formula  method  remark  result
single Cu adatom on a pseudomorphic Ir monolayer on Cu(111)  PBEsol  not checked against measurements; probably depends on the cell's size; the added element's arrangement is assumed  ΔE_hop, easy direction 0.160 eV
isolated Mo adatom on Ru(101̄0)  RPBE  the same calculation in r2SCAN+rVV10 missed its lab check on barriers; the slab's magnetism may be an artefact  ΔE_hop, easy direction 0.387 eV; adatom migration barrier for hopping in the second most favourable direction 0.993 eV